First-principles data

According to DFT-PBE, ordered Ca<sub>0.5</sub>Sr<sub>0.5</sub>ZrO<sub>3</sub> (Pmm2) has a calculated band-gap energy of 3.4 eV.
At the LDA (VWN) level, nickel(IV) oxide (Fd-3m) shows a calculated band-gap energy of 1.0 eV.